HSE06 predicts that trigonal AlNbCN (P3m1) has a DOS within ~0.2 eV of E$_{F}$ of 0.496 states/eV per atom and a Fermi velocity averaged over the Fermi surface of 2.541 10⁵ m/s.

PBEsol gives a (11-20)-oriented hexagonal Be$_{2}$Hf surface (P6/mmm) (3.8-Å-thick slab) a DOS within ~0.2 eV of E$_{F}$ of 1.125 states/eV per atom.

PBEsol gives rhombohedral YScAsTe (R3m) a DOS within ~0.2 eV of E$_{F}$ of 0.527 states/eV per atom, a Fermi velocity averaged over the Fermi surface of 3.625 10⁵ m/s, a G$_{VRH}$ of 49.24 GPa, a Hill-averaged Young's modulus of 121.9 GPa, a c$_{11}$ of 129.2 GPa and a c$_{12}$ of 45.31 GPa.

r2SCAN+rVV10 gives tetragonal Sc$_{5}$Co$_{4}$Cu (P4/mmm) a DOS within ~0.2 eV of E$_{F}$ of 0.435 states/eV per atom.

r²SCAN gives a (111) thin film of ThPb$_{3}$ (ca. 11 Å thick, outermost lead exchanged for bismuth) (remark: doubtful) a DOS within ~0.2 eV of E$_{F}$ of 0.673 states/eV per atom.

LDA gives a (001) film of WPd4 (about 8 Å thick, with Ag for the outermost Pd) a DOS within ~0.2 eV of E$_{F}$ of 1.058 states/eV per atom.

r²SCAN gives a (11-20)-oriented rhombohedral Sc$_{4}$PtAu$_{2}$Zn surface (R-3m) (9.4-Å-thick slab) a DOS within ~0.2 eV of E$_{F}$ of 0.821 states/eV per atom.

HSE06 gives a (001)-oriented monoclinic AuSn$_{3}$Sb surface (P2$_{1}$/c) (17.8-Å-thick slab) (remark: doubtful) a DOS within ~0.2 eV of E$_{F}$ of 0.372 states/eV per atom.

HSE06 predicts that a (10-10)-oriented hexagonal Fe$_{3}$Sn surface (P6$_{3}$/mmc) (13.9-Å-thick slab) has a DOS within ~0.2 eV of E$_{F}$ of 0.317 states/eV per atom, a spin polarization ratio near the Fermi energy of -23.38 % and a maximum spin magnetic moment on a single atom of 3.048 Bohr magnetons.

TASK gives rhombohedral Ti$_{2}$Cr$_{2}$CN$_{3}$ (R-3m) a DOS within ~0.2 eV of E$_{F}$ of 0.416 states/eV per atom, a spin polarization ratio near the Fermi energy of 40.91 % and a maximum spin magnetic moment on a single atom of 2.685 Bohr magnetons.

N12 predicts that the (100) surface of PtNi2 (C2/m) (7.7 Å film) has a DOS within ~0.2 eV of E$_{F}$ of 1.576 states/eV per atom, a spin polarization ratio near the Fermi energy of -69.24 % and a maximum spin magnetic moment on a single atom of 0.775 Bohr magnetons.

PBEsol predicts that V5Al (Cmmm) has a DOS within ~0.2 eV of E$_{F}$ of 0.981 states/eV per atom, a G$_{VRH}$ of 64.59 GPa, a Hill-averaged Young's modulus of 172.9 GPa, a Hill-averaged Poisson ratio of 0.339, an isotropic aggregate V$_{P}$ of 6.720 km s⁻¹ and a shear sound speed (polycrystalline) of 3.319 km s⁻¹.